Computed values

We ran ωB97M-V/SMD//B3LYP-D4 with no outer waters on [Ir(NH3)3(H2O)3]4+ (solvent: water) (octahedral coordination, spin doublet) and found that its Ir charge in Knizia's intrinsic atomic orbital scheme is 1.68 e, its average intrinsic atomic orbital (IAO) charge per ammonia ligand is 0.46 e, its mean net charge per inner-sphere water molecule in the intrinsic atomic orbital basis is 0.32 e, its IAO partial charge of the most positively charged hydrogen atom is 0.482 e and its atomic spin population of iridium is 0.85.